Calculated properties

Ca5Sn4O13 (#36) by r²SCAN+rVV10 with PBEsol's Born charges and ε∞ (remark: not checked against measurements) => static εr (at 0 K) 14.6